| compound | symmetry | theory | remark | configurational energy relative to the ordered Pmm2 structure containing 50% unlike pairs [meV per atom] |
|---|---|---|---|---|
| RhCoCuNi | C2 | AM05 | doubtful: it includes the strain energy of another functional's geometry | -18.87 |